First-principles data

Ni3GeSi2 (space group No. 11), neutral germanium vacancy defect (VGe), 24-atom simulation cell, with respect to the elemental phases | r2SCAN+rVV10 | ΔEf: 1.03 eV
Ti4CO3 (space group Pm-3m) | WC | bulk modulus K: 255 GPa
Mn2GeI6 (space group No. 162), nanosheet, layer count 1 | r2SCAN+rVV10 (remark: not the ground state) | mean NN distance: 2.915 Å | thickness t measured between outermost atomic centres: 3.357 Å | lattice constant a: 7.213 Å
V8O (space group P42/mnm) | GAM | cell volume per atom: 12.7 Å^3/atom
TlCdInBr6(11-20) slab (space group No. 149), 10.5 Å thick film | DFT-LDA | ionization potential: 7.01 eV
SrAu6Si(10-10) slab (space group No. 166), 7.7 Å thick film | vdW-DF2 | workfunction: 4.30 eV
HfCo4As2(100) slab (space group No. 136), 7.0 Å thick film | HISS | net magnetic moment μ: 1.09 μB per atom
Al2B4SbPAs4 (space group No. 8) | HSE06 hybrid DFT | cell volume per atom: 16.7 Å^3/atom
Mg6IrPd2 (space group No. 164), neutral palladium vacancy defect (VPd), 36-atom simulation cell, with respect to the elemental phases | DFT (PBEsol) | ΔEf: 1.95 eV
WMoRu5Co (space group No. 38) | r2SCAN+rVV10 | DOS within ~0.4 eV of EF: 0.868 states/eV per atom
Ti2VIr3(110) slab (space group No. 123), 8.0 Å thick film | DFT (PBEsol) | DOS within ~0.2 eV of EF: 1.004 states/eV per atom
Cd3Hg2Se4Te (space group P1), Cu substituting for Hg (next to 2 Se and 2 Te), 1 in 6 | r2SCAN meta-GGA (remark: doubtful: the moment doesn't fit the electron count, so bands are partly filled on this k-mesh) | net magnetic moment of the simulation cell (spin only): 0.572 μ_B | maximum site-projected spin moment: 0.141 μ_B
Sn2Mo2S5Se3 (space group Cm), sheet, 1 layer | r2SCAN+D3(BJ)-ATM | energy of cleavage: 0.29 J m⁻²
RhAl3 (space group No. 194) | WC | DOS within ~0.4 eV of EF: 0.220 states/eV per atom
SbAs3P12 (space group No. 160) | PET-OMat-S (machine-learned potential) (remark: doubtful: it includes the strain energy of another functional's geometry) | enthalpy of formation: 0.11 eV per atom
Ni2AuIn2 (space group P3m1), Cd substituting for Au (6-fold site), 1 in 6 | HSE06 hybrid DFT | DOS within ~0.4 eV of EF: 0.386 states/eV per atom
Ti3Cu4Si2(10-10) slab (space group No. 189), 20.9 Å thick film | vdW-DF3-opt2 (remark: doubtful: it includes the strain energy of another functional's geometry) | E_surf: 2.45 J m⁻²
Mo2RuNi, (100) surface slab, thickness ≈ 8 Å, indexed as {110} in the underlying tetragonal cell, Ag substituted for the outermost Ni | r2SCAN meta-GGA | workfunction: 4.48 eV
Ag4Al (space group No. 87) | EAM (force field) (remark: without LO-TO splitting) | top zone-centre optical mode: 228 cm⁻¹
MgSc3Pd12 (space group No. 123), neutral palladium vacancy defect (VPd) (site 2 of 5), supercell size: 32 atoms | r2SCAN meta-GGA | DOS within ~0.4 eV of EF: 0.664 states/eV per atom
Re3P4 (space group No. 2) | HSE06 hybrid DFT | DOS within ~0.4 eV of EF: 0.296 states/eV per atom
YBiO4 (space group P2/c) | SevenNet-0+D3(BJ) (machine-learned potential) (remark: without LO-TO splitting) | top zone-centre optical mode: 599 cm⁻¹
hexagonal Pd2Si, rhenium dopant on a silicon site (ReSi) (site 2 of 2), 11.1% Re substitution | rev-vdW-DF2 | DOS within ~0.4 eV of EF: 0.339 states/eV per atom
Y3Au5(10-10) slab (space group No. 189), 18.9 Å thick film | HSE06 hybrid DFT (remark: doubtful: it includes the strain energy of another functional's geometry) | E_surf: 1.26 J m⁻²